DFT results

r2SCAN+rVV10 run on planar-constrained hexagonal h-AlN with 41.7% of the cations replaced by Sc, pinned to the wurtzite polymorph's (0001) surface mesh, biaxial in-plane strain of +2%, cation disorder from a single Al28Sc20N48 SQS (remark: not checked against measurements) finished: energy relative to the wurtzite film = 66.9 meV per formula unit
ωB97M-V//ωB97X-D3(BJ) run on gas-phase ion-pair formation e⁻ + iPr-amd → (CH3)2CHNCNCH(CH3)2⁺ + CH3⁻ + e⁻, parent molecule: the neutral radical of the N,N'-diisopropylacetamidinato ligand (remark: not checked against measurements) finished: thermochemical threshold energy at 0 K = 9.36 eV
HSE06 ΔSCF on r2SCAN geometries run on zincite (zinc oxide), Cu_Zn-Vac_O associate, charge -1, atom: Zn with 4 O at 1.95 to 1.99 Å, 3.2 Å from the defect (remark: such values missed their lab check, which had only other elements) finished: core-level Zn 2p binding-energy shift (relative to the perfect crystal) = -0.52 eV
HISS run on silicon-I, Sc_Si, spin state with total moment 1 μB for defect charge 0 and 0 μB for defect charge -1 finished: mass-weighted displacement ΔQ between the charge states (0/-1) = 3.00 amu^½ Å, largest displacement of an atom between the charge states (0/-1) = 0.36 Å